Formula & Space group & Case & Functional & Calculated band gap [eV] \\
\hline
Ca4B2O6BrCl & #156 & - & DD-r2SCANH & 6.60 \\
GaFrTe2 & #194 & - & DFT (PBEsol) & 0.00 \\
NbW2Ta3 & #35 & - & TM & 0.00 \\
Cu4NiIr & #123 & - & PBEsol+DMFT & 0.00 \\
WY2N4 & #70 & with the lattice vectors of La2WN4 & evGW@r2SCAN & 2.38 \\
LiYS2 & I41/amd & - & WC & 1.88 \\
Ga2In2NP2As & #25 & - & HSE03 & 0.00 \\
LaNiAl4Ge2 & R-3m & +2% biaxial strain in the (0001) plane & HSE06 hybrid DFT & 0.00 \\